formula	symmetry	method	remark	magnetic moment [Bohr magnetons per atom]
rhombohedral Tb3CeSe6	R3	DFT (r2SCAN)	4f moments left out	0.00
Ir$_{7}$RuCs$_{2}$Te$_{16}$	#6	r2SCAN+rVV10	-	0.00
Nb$_{2}$Ta$_{15}$Ti$_{2}$Bi$_{5}$O$_{54}$	#1	r2SCANh	-	0.00
WTa$_{2}$SeS$_{5}$	#8	r2SCAN+D4	-	0.00
Ru$_{7}$TiO$_{16}$	#71	DFT (r2SCAN)	-	0.08
ZrGd$_{2}$PbO$_{7}$	#74	DFT (r2SCAN)	-	0.00
NiLa$_{2}$BaO$_{5}$	#129	r2SCAN+U	-	0.00
ReW$_{7}$CuBa$_{23}$O$_{48}$	#216	r2SCANh	-	0.00
SbAs	R3m	r2SCAN+D4	-	0.00
scheelite-type ZrSiO$_{4}$	-	DFT (r2SCAN)	-	0.00
K$_{12}$SiTe$_{3}$F$_{10}$	#166	hybrid DFT (HSE06)	-	0.00
MnAl30GeO48	P1	DFT (r2SCAN)	the magnetic order is undecided	0.06